Calculated properties

According to r2SCAN+rVV10//rev-vdW-DF2, the reaction MoH2Cp2* + H* → MoH2(Cp)* + CpH* on Si-terminated Mo3Si(110) (remark: the same calculation in rev-vdW-DF2 missed its lab check; the saddle is only one stage's, and another may be higher; DFT didn't follow the whole path) has an activation energy E_a (reference: reactants adsorbed separately) of 0.75 eV.